Simulation summary

We ran r2SCAN on a free-standing (110) nanofilm (thickness 2.94 nm) of tetragonal molybdenum disilicide (I4/mmm, #139) (thickness: 13 atomic layers, adsorbate: F (ordered, top side only), coverage: 5.6 atoms/nm²) and found that its relaxed interlayer spacing (layers 1 and 2 from the top) is 2.283 Å, its relaxed interlayer spacing (layers 2 and 3 from the top) is 2.267 Å and its relaxed interlayer spacing (layers 3 and 4 from the top) is 2.264 Å. We ran r2SCAN on a free-standing 1.14 nm thick (001) film of TaP (I41md) (8 atomic layers, unlike faces with the top one Ta-terminated, with 9 F atoms/nm² adsorbed in an ordered layer on the top face) and found that its relaxed interlayer spacing (layers 1 and 2 from the top) is 0.967 Å, its relaxed interlayer spacing (layers 2 and 3 from the top) is 1.879 Å and its relaxed interlayer spacing (layers 3 and 4 from the top) is 0.971 Å. When a free-standing (0001) nanofilm (thickness 0.79 nm) of hexagonal cobalt (P63/mmc, #194) (thickness: 4 atomic layers, adsorbate: H (ordered, top side only), coverage: 9.6 atoms/nm²) is calculated with PBEsol, the relaxed interlayer spacing (layers 1 and 2 from the top) is 1.933 Å, the relaxed interlayer spacing (layers 2 and 3 from the top) is 2.025 Å and the relaxed interlayer spacing (layers 3 and 4 from the top) is 1.921 Å. We ran r2SCAN on a free-standing (001) nanofilm (thickness 2.86 nm) of tetragonal Ru2Al3 (I4/mmm, #139) (20-atomic-layer slab, Al-terminated on both sides, unrelaxed spacing of 1.26 Å to the subsurface Ru layer) and found that its relaxed interlayer spacing (layers 1 and 2 from the top) is 1.161 Å, its relaxed interlayer spacing (layers 2 and 3 from the top) is 1.558 Å and its relaxed interlayer spacing (layers 3 and 4 from the top) is 1.487 Å.